Calculations on ScInGa2O6 (R3) with WC yield a volume of 10.9 Å3/atom.